rutile MgF2 (space group P42/mnm) by PBE+D3(BJ) => calculated bandgap 6.83 eV [measured: optical gap = 11.8 eV (single crystal, approximate one-photon absorption edge)]